First-principles data

[PBEsol ΔSCF on r2SCAN+rVV10 geometries] MgO(100) (clean surface), surface Mg atom (bonded to 5 O, and to O of the adsorbate; 0.1 Å above the adsorbate-free surface's top heavy atom; one of 2 alike) beside reacted acetic acid (split into C2H3O2 (on Mg) and H (on O)), at a coverage of 0.71/nm² (remark: other products may be lower): binding energy offset of the magnesium 2p3/2 photoemission peak from the substrate's own peak = 0.64 eV
[r2SCAN ΔSCF on r2SCAN+rVV10 geometries] dehydrated a-SiO2 (strained, exposed Si sites, 1.4 free OH nm⁻²), Mg atom (in C5H5Mg; bonded to 5 C, and to O of the surface) of reacted MgCp2 (split into C5H5Mg (on O) and C5H5 (on Si)), at a coverage of 0.69/nm² (remark: not checked against measurements; one small patch, and a learned potential made the glass; the surface is metastable, as it has a lower form; other products may be lower): core-level Mg 2p3/2 binding-energy shift (relative to Mg bonded to 10 C in gaseous MgCp2) = 0.42 eV, initial-state part of the Mg 2p3/2 shift (relative to Mg bonded to 10 C in gaseous MgCp2) = 0.75 eV, final-state (screening) part of the Mg 2p3/2 shift (relative to Mg bonded to 10 C in gaseous MgCp2) = -0.33 eV
[r2SCAN ΔSCF on r2SCAN+rVV10 geometries] bare RuAl(110), Mg atom (in C5H5Mg; bonded to 5 C, and to 2 Ru and Al of the surface) of reacted MgCp2 (split into C5H5Mg (on Al and Ru) and C5H5 (on Ru)), coverage 1.00 per nm² (remark: not checked against measurements; other products may be lower): core-level Mg 2p3/2 binding-energy shift (relative to Mg bonded to 10 C in gaseous MgCp2, after adding the adsorbate-free surface's work function) = -2.35 eV, initial-state part of the Mg 2p3/2 shift (relative to Mg bonded to 10 C in gaseous MgCp2, after adding the adsorbate-free surface's work function) = 0.27 eV, final-state (screening) part of the Mg 2p3/2 shift (relative to Mg bonded to 10 C in gaseous MgCp2, after adding the adsorbate-free surface's work function) = -2.62 eV
[r2SCAN ΔSCF on r2SCAN+rVV10 geometries] adsorbate-free Ir(111), Mg atom (bonded to 4 C, and to 3 Ir of the surface) of intact adsorbed MgCp2, at a coverage of 0.98/nm² (remark: not checked against measurements; partly dissociated, with a bond stretched by over 18%): core-level Mg 2p3/2 binding-energy shift (relative to Mg bonded to 10 C in gaseous MgCp2, after adding the adsorbate-free surface's work function) = -0.68 eV, initial-state part of the Mg 2p3/2 shift (relative to Mg bonded to 10 C in gaseous MgCp2, after adding the adsorbate-free surface's work function) = 1.88 eV, final-state (screening) part of the Mg 2p3/2 shift (relative to Mg bonded to 10 C in gaseous MgCp2, after adding the adsorbate-free surface's work function) = -2.56 eV